{"formula": "the reaction AlH3(N(CH3)3)* → AlH2(N(CH3)3)* + H* on Mo(110) precovered with 10.7 F per nm²", "case": "1.12 nm² cell", "xc": "harmonic transition-state theory on RPBE//rev-vdW-DF2", "remark": "the layer rearranges into a higher form than its reference, and a lower one may exist; an adsorbed state may be short-lived; it may split as it lands; the layer has a lower arrangement that the search missed; may be too fast, as any rise to the separated fragments isn't counted", "log₁₀ of the forward rate constant k_f (s⁻¹) at 200 °C": 11.8, "log₁₀ of the forward rate constant k_f (s⁻¹) at 300 °C": 12.0, "log₁₀ of the forward rate constant k_f (s⁻¹) at 400 °C": 12.2}
{"formula": "reaction Ir(cod)(Cp)* → Ir(cyclo[CCH2CH2CHCHCH2CH2CH])(Cp)* + H* on Ir(111) precovered with 7.4 O per nm²", "case": "1.61 nm² cell, cod: 1,5-cyclooctadiene", "xc": "harmonic transition-state theory on rev-vdW-DF2", "remark": "this method missed its lab check on clean surfaces' barriers; the barrier may be too high, as the path starts above the reactants' lowest state; may be too fast, as any rise to the separated fragments isn't counted", "log₁₀ of the forward rate constant k_f (s⁻¹) at 200 °C": 0.1, "log₁₀ of the forward rate constant k_f (s⁻¹) at 300 °C": 2.5, "log₁₀ of the forward rate constant k_f (s⁻¹) at 400 °C": 4.2}
{"formula": "dissociation of adsorbed CH3CH2OH into adsorbed CH2CH2OH and H on Rh(111) at an EtCp precoverage of 1.9 nm⁻²", "case": "1.57 nm² cell", "xc": "harmonic transition-state theory on rev-vdW-DF2", "remark": "this method missed its lab check on clean surfaces' barriers", "log₁₀ of the forward rate constant k_f (s⁻¹) at 200 °C": 5.3, "log₁₀ of the forward rate constant k_f (s⁻¹) at 300 °C": 6.4, "log₁₀ of the forward rate constant k_f (s⁻¹) at 400 °C": 7.2, "log10 k_b (s⁻¹ per site, unit coverages) at 300 °C": 6.8}
{"formula": "reaction Ru(cymene)(tmm)* → Ru(tmm)* + cymene* on Ru(0001) precovered with 3.8 NH per nm²", "case": "1.59 nm² cell, cymene: p-cymene, tmm: trimethylenemethane", "xc": "harmonic transition-state theory on r²SCAN+rVV10//rev-vdW-DF2", "remark": "the same calculation in rev-vdW-DF2 missed its lab check on clean surfaces' barriers; the path may rise further; only an estimate, as no saddle converged; may be too fast, as any rise to the separated fragments isn't counted", "log₁₀ of the forward rate constant k_f (s⁻¹) at 200 °C": 1.9, "log₁₀ of the forward rate constant k_f (s⁻¹) at 300 °C": 4.0, "log₁₀ of the forward rate constant k_f (s⁻¹) at 400 °C": 5.5}
{"formula": "reaction SiH2I2* → SiHI2* + H* on Si-terminated PtSi(011) (axes b < a < c) precovered with 3.8 CH3 per nm²", "case": "1.58 nm² cell", "xc": "harmonic transition-state theory on rev-vdW-DF2", "remark": "this method missed its lab check on clean surfaces' barriers", "log₁₀ of the forward rate constant k_f (s⁻¹) at 200 °C": 10.3, "log₁₀ of the forward rate constant k_f (s⁻¹) at 300 °C": 10.6, "log₁₀ of the forward rate constant k_f (s⁻¹) at 400 °C": 10.8, "log10 k_b (s⁻¹ per site, unit coverages) at 300 °C": -1.0}
{"formula": "the reaction SiH2Cl2* → SiHCl2* + H* on Co/Si-terminated CoSi(100) precovered with 3.2 Me-amd per nm²", "case": "1.56 nm² cell, Me-amd: N,N'-dimethylacetamidinate", "xc": "harmonic transition-state theory on RPBE//rev-vdW-DF2", "remark": "it may split as it lands; the layer has a lower arrangement that the search missed; only an estimate, as no saddle converged; the reactant is unbound in this method, so this means little", "log₁₀ of the forward rate constant k_f (s⁻¹) at 200 °C": -1.0, "log₁₀ of the forward rate constant k_f (s⁻¹) at 300 °C": 1.0, "log₁₀ of the forward rate constant k_f (s⁻¹) at 400 °C": 2.5}
{"formula": "scission of Mo(C6H6)2* into Mo(C6H6)* and C6H6* on Si-terminated MoSi2 (112) in its tetragonal form, precovered with 4.8 H atoms per nm²", "case": "1.65 nm² cell", "xc": "harmonic transition-state theory on r²SCAN+rVV10//rev-vdW-DF2", "remark": "the same calculation in rev-vdW-DF2 missed its lab check on clean surfaces' barriers; the path may rise further; only an estimate, as no saddle converged; may be too fast, as any rise to the separated fragments isn't counted", "log₁₀ of the forward rate constant k_f (s⁻¹) at 200 °C": -8.3, "log₁₀ of the forward rate constant k_f (s⁻¹) at 300 °C": -4.7, "log₁₀ of the forward rate constant k_f (s⁻¹) at 400 °C": -2.1, "log10 of the unblocked reaction probability per gas-surface encounter at 300 °C (no blocking by the layer)": -11.3}
{"formula": "adsorbed H2 reacting with adsorbed Br to give adsorbed HBr and adsorbed H on Si-terminated HfSi(210) (axes b < c < a)", "xc": "harmonic transition-state theory on optB88-vdW//rev-vdW-DF2", "remark": "the same calculation in rev-vdW-DF2 missed its lab check on barriers; probably too high; no saddle, and the path may rise further", "log10(k_f/s⁻¹) at 200 °C, per site at unit coverages": -7.4, "log10(k_f/s⁻¹) at 300 °C, per site at unit coverages": -3.6, "log10(k_f/s⁻¹) at 400 °C, per site at unit coverages": -1.0, "log10 k_b (s⁻¹ per site, unit coverages) at 300 °C": 9.0}
{"formula": "reaction Ni(tmeda)Cl2* → NiCl2* + tmeda* on Ni/Si-terminated NiSi(111) precovered with 2.6 H per nm²", "case": "1.54 nm² cell, tmeda: tetramethylethylenediamine", "xc": "harmonic transition-state theory on rev-vdW-DF2", "remark": "this method missed its lab check on clean surfaces' barriers; an adsorbed state may be short-lived; the path may rise further; only an estimate, as no saddle converged; may be too fast, as any rise to the separated fragments isn't counted", "log₁₀ of the forward rate constant k_f (s⁻¹) at 200 °C": 9.2, "log₁₀ of the forward rate constant k_f (s⁻¹) at 300 °C": 9.8, "log₁₀ of the forward rate constant k_f (s⁻¹) at 400 °C": 10.2}
{"formula": "reaction Co(acac)2* → Co(CH3C(O)CHC(CH2)O)(acac)* + H* on Si-terminated CoSi2(111) precovered with 2.7 acac per nm²", "case": "1.49 nm² cell, acac: acetylacetonate", "xc": "harmonic transition-state theory on rev-vdW-DF2", "remark": "this method missed its lab check on clean surfaces' barriers; an adsorbed state may be short-lived; the barrier may be far too high, as the path may not begin at the reactant's lowest pose; the surface itself rearranges; the layer rearranges into a higher form than its reference, and a lower one may exist; the search may have missed a lower arrangement of the layer; may be too fast, as any rise to the separated fragments isn't counted", "log₁₀ of the forward rate constant k_f (s⁻¹) at 200 °C": -6.3, "log₁₀ of the forward rate constant k_f (s⁻¹) at 300 °C": -3.0, "log₁₀ of the forward rate constant k_f (s⁻¹) at 400 °C": -0.7}
{"formula": "the reaction MoO2Cl2* → MoOCl2* + O* on Si-terminated Mo3Si(110) precovered with 17.7 Mo per nm²", "case": "1.35 nm² cell", "xc": "harmonic transition-state theory on r²SCAN+rVV10//rev-vdW-DF2", "remark": "the same calculation in rev-vdW-DF2 missed its lab check on clean surfaces' barriers; an adsorbed state may be short-lived; it may split as it lands; the barrier may be far too high, as the path may not begin at the reactant's lowest pose; may be too fast, as any rise to the separated fragments isn't counted", "log₁₀ of the forward rate constant k_f (s⁻¹) at 200 °C": 7.0, "log₁₀ of the forward rate constant k_f (s⁻¹) at 300 °C": 8.0, "log₁₀ of the forward rate constant k_f (s⁻¹) at 400 °C": 8.6}
{"formula": "the reaction N(CH3)2* → CH3NCH2* + H* on Al/Cu-terminated η2-CuAl(001) (axes b < c < a)", "xc": "harmonic transition-state theory on r²SCAN+rVV10//rev-vdW-DF2", "remark": "the same calculation in rev-vdW-DF2 missed its lab check on barriers; the barrier may be too low, as DFT didn't follow the whole path", "log₁₀ of the forward rate constant k_f (s⁻¹) at 200 °C": 5.6, "log₁₀ of the forward rate constant k_f (s⁻¹) at 300 °C": 6.9, "log₁₀ of the forward rate constant k_f (s⁻¹) at 400 °C": 7.9, "log10 k_b (s⁻¹ per site, unit coverages) at 300 °C": 8.2}
{"formula": "adsorbed Si(CH3)(CHCH2) splitting into adsorbed SiCH3 and CH2CH on θ-CuAl2(101) (Al/Cu-terminated)", "xc": "harmonic transition-state theory on r²SCAN+rVV10//rev-vdW-DF2", "remark": "the same calculation in rev-vdW-DF2 missed its lab check on barriers; the surface itself rearranges", "log₁₀ of the forward rate constant k_f (s⁻¹) at 200 °C": 6.3, "log₁₀ of the forward rate constant k_f (s⁻¹) at 300 °C": 7.5, "log₁₀ of the forward rate constant k_f (s⁻¹) at 400 °C": 8.4, "log10 k_b (s⁻¹ per site, unit coverages) at 300 °C": 5.6}
{"formula": "reaction Al(Me-amd)(CH3)* → Al(Me-amd)* + CH3* on Al-terminated NiAl(100)", "case": "Me-amd: N,N'-dimethylacetamidinate", "xc": "harmonic transition-state theory on r²SCAN+rVV10//rev-vdW-DF2", "remark": "the same calculation in rev-vdW-DF2 missed its lab check on barriers; the barrier may be too low, as DFT didn't follow the whole path", "log₁₀ of the forward rate constant k_f (s⁻¹) at 200 °C": 1.2, "log₁₀ of the forward rate constant k_f (s⁻¹) at 300 °C": 3.1, "log₁₀ of the forward rate constant k_f (s⁻¹) at 400 °C": 4.5, "log10 k_b (s⁻¹ per site, unit coverages) at 300 °C": 2.8}
{"formula": "the reaction Si2H6* → SiH3SiH2* + H* on Si-terminated C54-TiSi2(111) precovered with 1.7 C6H6 per nm²", "case": "1.82 nm² cell", "xc": "harmonic transition-state theory on r²SCAN+rVV10//rev-vdW-DF2", "remark": "the same calculation in rev-vdW-DF2 missed its lab check on clean surfaces' barriers; an adsorbed state may be short-lived; it may split as it lands", "log₁₀ of the forward rate constant k_f (s⁻¹) at 200 °C": 11.4, "log₁₀ of the forward rate constant k_f (s⁻¹) at 300 °C": 11.6, "log₁₀ of the forward rate constant k_f (s⁻¹) at 400 °C": 11.8}
{"formula": "the reaction SiH4* + I* → SiH3* + HI* on Si/Ti-terminated Ti5Si3(0001)", "xc": "harmonic transition-state theory on rev-vdW-DF2", "remark": "this method missed its lab check on barriers; the program warned about an electronic state; a much lower path may exist; the path's real top is probably higher; only an estimate, as no saddle converged", "log10(k_f/s⁻¹) at 200 °C, per site at unit coverages": -18.7, "log10(k_f/s⁻¹) at 300 °C, per site at unit coverages": -13.0, "log10(k_f/s⁻¹) at 400 °C, per site at unit coverages": -9.0, "log10 k_b (s⁻¹ per site, unit coverages) at 300 °C": 7.0}
{"formula": "surface reaction SiH3N(CH3)2* → SiH2N(CH3)2* + H* on silicon-terminated NbSi2(10-12) precovered with 3.9 N(CH3)2/nm²", "case": "1.53 nm² cell", "xc": "harmonic transition-state theory on r²SCAN+rVV10//rev-vdW-DF2", "remark": "the same calculation in rev-vdW-DF2 missed its lab check on clean surfaces' barriers; an adsorbed state may be short-lived; the layer rearranges into a higher form than its reference, and a lower one may exist; getting through the layer probably has a higher barrier; no saddle, as the path falls straight to the products; may be too fast, as any rise to the separated fragments isn't counted", "log₁₀ of the forward rate constant k_f (s⁻¹) at 200 °C": 12.2, "log₁₀ of the forward rate constant k_f (s⁻¹) at 300 °C": 11.7, "log₁₀ of the forward rate constant k_f (s⁻¹) at 400 °C": 11.4}